Calculated properties

Q: What does PET-OMat-S (machine-learned potential) give for Co3RhSb8 (P1)?
A: The transverse speed of sound in a polycrystal is 2.573 km/s and the elastic Debye temperature is 309.1 K.

Task: estimate the Stillinger-Weber (force field) result for Cd2Zn2Hg2S3Se3 (Cm).
Answer: transverse speed of sound in a polycrystal 2.143 km/s and elastic Debye temperature 245.1 K

Task: estimate the PBEsol result for Cd3ZnTe3Se (Cm).
Answer: transverse speed of sound in a polycrystal 1.698 km/s and elastic Debye temperature 181.2 K

Task: estimate the PBEsol result for ZrSnS4 (P21).
Answer: transverse speed of sound in a polycrystal 2.568 km/s and elastic Debye temperature 308.8 K

Q: What does EAM (force field) give for Fe2Ni3Pt4 intermetallic (Fmm2)?
A: The transverse speed of sound in a polycrystal is 1.832 km/s and the elastic Debye temperature is 265.7 K.

Task: estimate the PET-OMAD-S (machine-learned potential) result for Ca6Cu14MgZn2Ag (R3m).
Answer: transverse speed of sound in a polycrystal 2.210 km/s and elastic Debye temperature 290.6 K

Task: estimate the PBEsol result for RbKMn2Cl6 (Cmmm).
Answer: transverse speed of sound in a polycrystal 2.338 km/s and elastic Debye temperature 268.1 K

Task: estimate the MACE-MPA-0 (machine-learned potential) result for Y2Co2IrRh intermetallic (C2/m) (remark: not the ground state).
Answer: transverse speed of sound in a polycrystal 2.143 km/s and elastic Debye temperature 279.1 K

Q: What does PBEsol give for Zr3Mn3Ge2Si (P-62m)?
A: The transverse speed of sound in a polycrystal is 3.295 km/s and the elastic Debye temperature is 432.1 K.

Q: What does PET-OMAD-S (machine-learned potential) give for Ir6Rh6TiAl3 intermetallic (Fmm2)?
A: The transverse speed of sound in a polycrystal is 2.942 km/s and the elastic Debye temperature is 408.3 K.

Task: estimate the MACE-MPA-0 (machine-learned potential) result for Cd2Hg4Zn6Te3Se9 (Fmm2).
Answer: transverse speed of sound in a polycrystal 1.661 km/s and elastic Debye temperature 181.6 K

Task: estimate the PET-OMAD-S (machine-learned potential) result for Be2Cd2Sn3PbAs8 (C2).
Answer: transverse speed of sound in a polycrystal 2.119 km/s and elastic Debye temperature 240.8 K

Task: estimate the PET-OMat-S (machine-learned potential) result for Fe10Co12AlIn intermetallic (C2/m).
Answer: transverse speed of sound in a polycrystal 3.104 km/s and elastic Debye temperature 453.3 K

Q: What does MACE-MPA-0 (machine-learned potential) give for Sc2BiSbO8 (Immm)?
A: The transverse speed of sound in a polycrystal is 3.650 km/s and the elastic Debye temperature is 517.8 K.

Q: What does N12 give for ZnCdHg4S2Se4 (Cm)?
A: The transverse speed of sound in a polycrystal is 1.564 km/s and the elastic Debye temperature is 175.0 K.

Q: What does SevenNet-l3i5 (machine-learned potential) give for Ag2Sn2SiGe3Te8 (C2/m)?
A: The transverse speed of sound in a polycrystal is 1.908 km/s and the elastic Debye temperature is 209.3 K.

Q: What does PET-OMat-S (machine-learned potential) give for the strontium iron cobalt nitride Sr4FeCo3N8 (Cm)?
A: The transverse speed of sound in a polycrystal is 2.376 km/s and the elastic Debye temperature is 329.1 K.

Q: What does PET-OMat-S (machine-learned potential) give for TiNbCo2Al10 (I4/mmm)?
A: The transverse speed of sound in a polycrystal is 4.162 km/s and the elastic Debye temperature is 551.5 K.

Q: What does MACE-MPA-0 (machine-learned potential) give for CsRb3Ag2PAs (Pm)?
A: The transverse speed of sound in a polycrystal is 1.365 km/s and the elastic Debye temperature is 140.5 K.

Q: What does MACE-MPA-0 (machine-learned potential) give for MnCoRh2Al4 intermetallic (I4mm)?
A: The transverse speed of sound in a polycrystal is 3.633 km/s and the elastic Debye temperature is 511.0 K.

Task: estimate the PBEsol result for Al4Se3STe2 (Cm).
Answer: transverse speed of sound in a polycrystal 2.129 km/s and elastic Debye temperature 233.3 K

Q: What does HSE06 give for the strontium aluminum gallium sulfide SrAlGaS4 (I222)?
A: The transverse speed of sound in a polycrystal is 2.710 km/s and the elastic Debye temperature is 311.3 K.

Q: What does PET-OMat-S (machine-learned potential) give for the manganese copper iron germanide Mn3CuFe2Ge6 (C2/m)?
A: The transverse speed of sound in a polycrystal is 3.232 km/s and the elastic Debye temperature is 433.9 K.

Task: estimate the rigid-ion Morse (force field) result for the magnesium zinc nickel oxide MgZn2NiO4 (Cmmm).
Answer: transverse speed of sound in a polycrystal 4.203 km/s and elastic Debye temperature 662.9 K